r2SCAN+rVV10 gives amorphous Hf55Ta45 oxide (remark: a learned potential made the glass; this method failed its lab check; its conductivities tend to be low) an AF thermal conductivity at 100 K of 0.380 W/m·K, an AF thermal conductivity at 150 K of 0.517 W/m·K, an AF thermal conductivity at 200 K of 0.622 W/m·K, an AF thermal conductivity at 250 K of 0.700 W/m·K, an AF thermal conductivity at 400 K of 0.834 W/m·K and an AF thermal conductivity at 500 K of 0.877 W/m·K.

r2SCAN+rVV10 predicts that amorphous Al30.6La11.3O48.2N9.9 (remark: a learned potential made the glass; this method failed its lab check; its conductivities tend to be low) has an AF thermal conductivity at 100 K of 0.406 W/m·K, an AF thermal conductivity at 150 K of 0.606 W/m·K, an AF thermal conductivity at 200 K of 0.756 W/m·K, an AF thermal conductivity at 250 K of 0.866 W/m·K, an AF thermal conductivity at 400 K of 1.05 W/m·K and an AF thermal conductivity at 500 K of 1.11 W/m·K.

r2SCAN+rVV10 gives amorphous germanium-antimony-sulfur (14 at.% Ge, 37 at.% Sb and 49 at.% S) (remark: a learned potential made the glass; this method failed its lab check; its conductivities tend to be low) an AF thermal conductivity at 600 K of 0.176 W/m·K.

r2SCAN+rVV10 gives amorphous SiB0.099 (density 2.336 g/cm³) (remark: a learned potential made the glass; this method failed its lab check; its conductivities tend to be low) an AF thermal conductivity at 600 K of 0.860 W/m·K.

r2SCAN+rVV10 gives amorphous silicon-boron-oxygen (17 at.% Si, 74 at.% B and 9 at.% O, density 2.063 g/cm³) (remark: a learned potential made the glass; this method failed its lab check; its conductivities tend to be low) an AF thermal conductivity at 100 K of 0.377 W/m·K, an AF thermal conductivity at 150 K of 0.570 W/m·K, an AF thermal conductivity at 200 K of 0.713 W/m·K, an AF thermal conductivity at 250 K of 0.814 W/m·K, an AF thermal conductivity at 400 K of 0.980 W/m·K and an AF thermal conductivity at 500 K of 1.03 W/m·K.

r2SCAN+rVV10 predicts that amorphous Si0.378C0.427N0.195:H (18 at.% H, density 2.638 g/cm³) (remark: a learned potential made the glass; this method failed its lab check; its conductivities tend to be low) has an AF thermal conductivity at 600 K of 1.38 W/m·K.

r2SCAN+rVV10 predicts that amorphous Hf33.5Sc5.9O30.3N30.3 (remark: a learned potential made the glass; this method failed its lab check; its conductivities tend to be low) has an AF thermal conductivity at 100 K of 0.396 W/m·K, an AF thermal conductivity at 150 K of 0.540 W/m·K, an AF thermal conductivity at 200 K of 0.652 W/m·K, an AF thermal conductivity at 250 K of 0.736 W/m·K, an AF thermal conductivity at 400 K of 0.874 W/m·K and an AF thermal conductivity at 500 K of 0.917 W/m·K.

r2SCAN+rVV10 gives amorphous In25.9Si5.8Sn3.9Zn3.1O61.3 (remark: a learned potential made the glass; this method failed its lab check; its conductivities tend to be low) an AF thermal conductivity at 600 K of 0.802 W/m·K.

r2SCAN+rVV10 predicts that amorphous gallium-antimony-tellurium-selenium (11 at.% Ga, 55 at.% Sb, 16 at.% Te and 18 at.% Se) (remark: a learned potential made the glass; this method failed its lab check; its conductivities tend to be low) has an AF thermal conductivity at 100 K of 0.142 W/m·K, an AF thermal conductivity at 150 K of 0.148 W/m·K, an AF thermal conductivity at 200 K of 0.151 W/m·K, an AF thermal conductivity at 250 K of 0.152 W/m·K, an AF thermal conductivity at 400 K of 0.153 W/m·K and an AF thermal conductivity at 500 K of 0.153 W/m·K.

r2SCAN+rVV10 predicts that amorphous ITZO (Sn:Zn:In = 53:30:17) (remark: a learned potential made the glass; this method failed its lab check; its conductivities tend to be low) has an AF thermal conductivity at 600 K of 0.909 W/m·K.

r2SCAN+rVV10 predicts that amorphous Al14.3La12.1Hf11.3O62.3 (remark: a learned potential made the glass; this method failed its lab check; its conductivities tend to be low) has an AF thermal conductivity at 600 K of 0.906 W/m·K.

r2SCAN+rVV10 gives amorphous Si92H8 at 2.391 g/cm³ (remark: a learned potential made the glass; this method failed its lab check; its conductivities tend to be low) an AF thermal conductivity at 100 K of 0.431 W/m·K, an AF thermal conductivity at 150 K of 0.565 W/m·K, an AF thermal conductivity at 200 K of 0.644 W/m·K, an AF thermal conductivity at 250 K of 0.691 W/m·K, an AF thermal conductivity at 400 K of 0.755 W/m·K and an AF thermal conductivity at 500 K of 0.772 W/m·K.

r2SCAN+rVV10 gives Hf₀.₈Y₀.₁₂Sr₀.₀₈O₁.₇N₀.₁₁ glass (remark: a learned potential made the glass; this method failed its lab check; its conductivities tend to be low) an AF thermal conductivity at 100 K of 0.402 W/m·K, an AF thermal conductivity at 150 K of 0.540 W/m·K, an AF thermal conductivity at 200 K of 0.644 W/m·K, an AF thermal conductivity at 250 K of 0.720 W/m·K, an AF thermal conductivity at 400 K of 0.841 W/m·K and an AF thermal conductivity at 500 K of 0.878 W/m·K.

r2SCAN+rVV10 predicts that amorphous IWO (In:W = 83:17) (remark: a learned potential made the glass; this method failed its lab check; its conductivities tend to be low) has an AF thermal conductivity at 600 K of 0.805 W/m·K.

r2SCAN+rVV10 predicts that amorphous B0.427C0.348N0.225:H (11 at.% H, density 3.148 g/cm³) (remark: a learned potential made the glass; the glass is under strong stress; this method failed its lab check; its conductivities tend to be low) has an AF thermal conductivity at 100 K of 0.474 W/m·K, an AF thermal conductivity at 150 K of 0.926 W/m·K, an AF thermal conductivity at 200 K of 1.38 W/m·K, an AF thermal conductivity at 250 K of 1.79 W/m·K, an AF thermal conductivity at 400 K of 2.66 W/m·K and an AF thermal conductivity at 500 K of 3.00 W/m·K.

r2SCAN+rVV10 predicts that amorphous Hf19.8Lu12.3Al4O64 (remark: a learned potential made the glass; this method failed its lab check; its conductivities tend to be low) has an AF thermal conductivity at 600 K of 0.880 W/m·K.

r2SCAN+rVV10 gives amorphous Ti28.3Pb7.5O64.2 (remark: a learned potential made the glass; this method failed its lab check; its conductivities tend to be low) an AF thermal conductivity at 600 K of 1.08 W/m·K.

r2SCAN+rVV10 gives amorphous Hf10.7Zr10La7.3Ti6.6O65.5 (remark: a learned potential made the glass; this method failed its lab check; its conductivities tend to be low) an AF thermal conductivity at 100 K of 0.412 W/m·K, an AF thermal conductivity at 150 K of 0.577 W/m·K, an AF thermal conductivity at 200 K of 0.700 W/m·K, an AF thermal conductivity at 250 K of 0.787 W/m·K, an AF thermal conductivity at 400 K of 0.925 W/m·K and an AF thermal conductivity at 500 K of 0.966 W/m·K.

r2SCAN+rVV10 gives amorphous Al10.2Ti9.5Zr8.8Hf6.7O65 (remark: a learned potential made the glass; this method failed its lab check; its conductivities tend to be low) an AF thermal conductivity at 100 K of 0.434 W/m·K, an AF thermal conductivity at 150 K of 0.645 W/m·K, an AF thermal conductivity at 200 K of 0.806 W/m·K, an AF thermal conductivity at 250 K of 0.926 W/m·K, an AF thermal conductivity at 400 K of 1.12 W/m·K and an AF thermal conductivity at 500 K of 1.19 W/m·K.

r2SCAN+rVV10 predicts that amorphous arsenic-antimony-tellurium (20 at.% As, 11 at.% Sb and 69 at.% Te) (remark: a learned potential made the glass; this method failed its lab check; its conductivities tend to be low) has an AF thermal conductivity at 600 K of 0.141 W/m·K.

r2SCAN+rVV10 gives amorphous IGZO (In:Ga:Zn = 47:37:16) (remark: a learned potential made the glass; this method failed its lab check; its conductivities tend to be low) an AF thermal conductivity at 600 K of 0.873 W/m·K.

r2SCAN+rVV10 predicts that amorphous Hf18.6La14.5Si4.1O54.7N8.2 (remark: a learned potential made the glass; this method failed its lab check; its conductivities tend to be low) has an AF thermal conductivity at 600 K of 0.809 W/m·K.

r2SCAN+rVV10 gives amorphous Zn76Hf24 oxide (remark: a learned potential made the glass; this method failed its lab check; its conductivities tend to be low) an AF thermal conductivity at 600 K of 0.835 W/m·K.

r2SCAN+rVV10 predicts that amorphous germanium-arsenic-tellurium-selenium (26 at.% Ge, 5 at.% As, 44 at.% Te and 25 at.% Se) (remark: a learned potential made the glass; this method failed its lab check; its conductivities tend to be low) has an AF thermal conductivity at 600 K of 0.129 W/m·K.